DFT results

When Li3Ce2NpSe6 in C2/m is calculated with r2SCAN shifted to the HSE06 gap, the refractive index at long wavelengths is 2.42, the electronic permittivity is 5.86, the refractive index at 589 nm is 2.64, the birefringence at long wavelengths is 0.187, the birefringence at 589 nm is 0.341 and the onset of direct absorption at 1 per μm is 2.19 eV. We ran r2SCAN+U+rVV10 shifted to the HSE06 gap on Zn2CoBr6 in Ibam and found that its onset of direct absorption at 1 per μm is 4.27 eV, its calculated onset above band gap is 0.02 eV, its onset of direct absorption at 10 per μm is 4.34 eV, its direct absorption at 589 nm is 0.00 per μm and its efficiency of an ideal solar cell 0.5 μm thick by direct absorption is 0.0 %. We ran r²SCAN on Sc2Ir5Sn in Pbam and found that its colour CIELAB (L*) is 80, its colour CIELAB (a*) is -2, its colour CIELAB (b*) is -3 and its colour CIELAB (C*) is 3. When Sr3AsN in C2/m is calculated with r2SCAN+rVV10, the volume is 26.2 Å³/atom. When BaCaMgSbAs in Cmc2_1 is calculated with r2SCAN+rVV10, the quadrupole coupling size (As) is 35.5 MHz and the highest NQR line (As) is 18.0 MHz. When RbK2Tb(PO4)2 in P-3m1 is calculated with HSE06 (remark: 4f levels left out), the calculated least direct gap is 6.80 eV. When BaSn2S3 in P2_1/m is calculated with r2SCAN+rVV10, the distance to the next valence band is 0.27 eV. When Nb6W5Al in Immm is calculated with r²SCAN, the colour CIELAB (L*) is 81, the colour CIELAB (a*) is 1, the colour CIELAB (b*) is 4 and the colour CIELAB (C*) is 5. We ran r²SCAN on Y2Pd4ZnGe3 in P-4m2 and found that its nearest neighbours (Pd–Ge) is 2.40 Å, its nearest neighbours (Pd–Zn) is 2.51 Å and its nearest neighbours (Y–Ge) is 3.20 Å. When SrHgF6 in R-3m is calculated with r²SCAN, the nearest neighbours (Hg–F) is 2.08 Å and the nearest neighbours (Sr–F) is 2.70 Å. When the 119Sn nuclear gamma resonance (NGR) spectrum of Ag2ZnSn in P4/mmm is calculated with r²SCAN, the isomer shift against CaSnO3 or SnO2 (Sn) is 2.61 mm/s, the quadrupole splitting (Sn) is -0.65 mm/s, the field gradient Vzz (Sn) is 7.79 ×10²¹ V/m² and the field gradient's asymmetry (Sn) is 0.00. We ran r²SCAN on Li3Ce2ZrS6 in C2/m and found that its nearest neighbours (Li–S) is 2.55 Å, its nearest neighbours (Zr–S) is 2.62 Å and its nearest neighbours (Ce–S) is 2.84 Å. We ran r²SCAN on Y3Os4Ge13 in Pm-3n and found that its shear modulus is 72.9 GPa, its Young's modulus is 184 GPa, its Poisson ratio is 0.26, its density is 8.90 g/cm³, its hydrostatic bulk modulus is 128 GPa and its universal anisotropy index is 0.05. When C5H9NO3 in P21/c is calculated with r2SCAN+rVV10, the electrons per atom (filled shells, C 2p) is 2.6, the band centre from the valence band top (filled shells, C 2p) is -4.82 eV, the electrons per atom (filled shells, H 1s) is 0.7, the band centre from the valence band top (filled shells, H 1s) is -5.18 eV, the electrons per atom (filled shells, O 2p) is 4.6 and the band centre from the valence band top (filled shells, O 2p) is -3.52 eV. We ran r²SCAN on Ti4AuIn in Cmmm and found that its mean Bader charge (Au) is -1.61 e and its mean Bader charge (In) is -0.30 e. We ran r2SCAN + SOC on Rb3K4AgBr8 in C2/m and found that its valence spin splitting is 0.00 meV, its valence spin splitting coefficient α is 0.00 eV Å, its conduction spin splitting is 0.00 meV and its conduction spin splitting coefficient α is 0.00 eV Å.